{"formula": "second transition state in the aqueous oxidation of the Ge-H bond of Ge(SiH3)(OH)2-H (a cluster model of SiGe) by H2O2", "case": "3 further explicit waters, etchant at 1 mol/L, multistep oxidation; at this point: H-O forms, Ge-H breaks and O-O breaks", "xc": "ωB97M-V/SMD//B3LYP-D4", "Ge-H Wiberg bond order (bond to the leaving group)": 0.66, "intrinsic atomic orbital charge on the central Ge [e]": 1.07, "intrinsic atomic orbital charge on the leaving H [e]": -0.06}